DFT results

Ba₂CdAsBi(110) (Cmc2₁), film thickness 4.6 Å by PET-OMAD-S (machine-learned potential) → surface energy 0.46 J/m²
NiAgCuAl4 (Pm) by AM05 → density of states within about 0.4 eV of the Fermi level 0.357 states/eV per atom
Zr2Zn3 (Fdd2), (100) surface, 4.6 Å film by HSE → density of states within about 0.2 eV of the Fermi level 0.650 states/eV per atom
La5In3 (I4/mcm), (100) surface, 12.7 Å film by vdW-DF-C09 → work function 2.63 eV
Hf₅Co₂Au (I4/mcm), gallium-on-gold substitution (GaAu), 1 out of 4 by GGA-PBEsol → substitution energy 0.29 eV
In3Ga2As5 (C2), (100) surface, 9.4 Å film by HSE (remark: doubtful: the cells may differ in a second way, such as a distortion that only some of them made, so their differences needn't come from the stated change) → calculated band gap 1.24 eV
Au32Al15Ge (I4/mmm) by r²SCAN → lattice constant a 9.502 Å, lattice constant c 17.54 Å
AuAsTe(100) (C2/m), film thickness 22.9 Å by r²SCAN → mean distance to the nearest neighbour 2.543 Å, distance between the film's outermost nuclei 21.70 Å, shortest distance between two atoms 2.448 Å
Ti₂ZnGe₃, (110) thin film, slab thickness of about 8 Å, surface indexed in the ordered cell by GGA-PBEsol → density of states within about 0.2 eV of the Fermi level 0.642 states/eV per atom
La4AsPTe2 (Pmm2) by r²SCAN → mean distance from P to its 6 nearest neighbours 3.037 Å
CsHgBrICl (P21/m) by SevenNet-0 (machine-learned potential) (remark: doubtful: it relaxed to a cell whose proportions differ from the given one's by over 8%) → highest zone-centre vibration of the computed cell 210.5 cm⁻¹
Mg₂YPd₄Sn (R3̄m), neutral vacancy on the yttrium sublattice (VY), 32-atom host supercell by r²SCAN → mean outward shift of the defect site's first shell of neighbours -0.017 Å, largest shift of a host atom 0.145 Å